DFT results

An O atom (neighbours Ga at 1.88 Å (which has 5 O), Ga at 1.91 Å (6 O), Ga at 1.93 Å (4 O), Ga at 2.32 Å (5 O); 2.46 Å from the defect) at interstitial H (charge -1; as H on metal; nearest metals Ga at 1.6 Å, Ga at 2.8 Å, Ga at 2.9 Å, Ga at 3.0 Å and Ga at 3.2 Å) in non-crystalline Ga2O3 was studied in r²SCAN (remark: not checked against measurements; a learned potential made the glass; usually not the lowest form at this charge; without the cell's charged background, about 0.2 eV higher per unit of positive charge; with the core hole its sign may differ), where its initial-state O 1s binding energy relative to the average for oxygen in the defect-free film equals 0.11 eV and its ΔEB(O 1s, initial state) with respect to the same site in the defect-free cell equals -0.70 eV.
Within HSE06, the Mg_{Hf}-N_{O} complex in ordered Hf0.5Zr0.5O2 in Pc (polar orthorhombic phase, Hf and Zr in alternate (001) planes, charge +2, spin 1/2, on the O site with 2 Hf and 1 Zr at a mean 2.11 Å, about C1 symmetry, nucleus: N with 2 O at 1.34 to 1.36 Å, 1 Mg at 2.30 Å and 1 Hf at 2.31 Å, part of the defect and with the most spin) is found to have a smallest-magnitude principal value of the ¹⁴N hyperfine tensor of -0.13 MHz, a ¹⁴N principal hyperfine coupling constant (middle by magnitude) of -1.45 MHz, a largest-magnitude principal value of the ¹⁴N hyperfine tensor of 110 MHz and a core contribution to A_iso(¹⁴N) of -36.4 MHz.